{"formula": "LN-type ZnSnO3", "xc": "r2SCAN meta-GGA", "remark": "doubtful: it includes the strain energy of another functional's geometry", "E_f [eV per atom]": -1.7}
{"formula": "ZrSSe", "sg": "P3m1, no. 156", "case": "arsenic on the selenium site (site 4 of 4), x_As = 8.33%", "xc": "HSE06+D3(BJ)", "computed maximum bandgap in the neighbourhood of the Fermi energy [eV]": 0.212, "computed gap between the highest occupied and lowest unoccupied levels [eV]": 0.000, "measured": "ZrSSe (P-3m1): band gap = 1.46 eV (single crystal, n-type, approximate)"}